ThGeS in I4/mmm, negative charge carriers (e⁻)
functional: HSE06 with spin–orbit coupling
absolute Seebeck coefficient S(T = 300 K) at doping level N = 1e+18 cm⁻³: 34 μV/K
absolute Seebeck coefficient S(T = 300 K) at doping level N = 1e+19 cm⁻³: 34 μV/K
absolute Seebeck coefficient S(T = 300 K) at doping level N = 1e+20 cm⁻³: 38 μV/K
absolute Seebeck coefficient S(T = 300 K) at doping level N = 1e+21 cm⁻³: 56 μV/K